DFT results

Q: What does DFT (r2SCAN) give for a Ti₂Pd contact on AlGaN₂(101̄0)?
A: The interface energy is 0.22 J/m².

Task: estimate the DFT (r2SCAN) result for a Li contact on Ga₂AsSb(110).
Answer: interface energy -2.83 J/m²

Task: estimate the DFT (r2SCAN) result for an Ag₃Sn contact on Si(110).
Answer: interface energy 0.89 J/m²

Task: estimate the DFT (r2SCAN) result for a Ni₂Si contact on Si(100), with interfacial W.
Answer: interface energy 1.28 J/m²